Cd2Zn3Se5 [Imm2] by DFT-PBEsol -> cell volume per atom 24.5 A^3/atom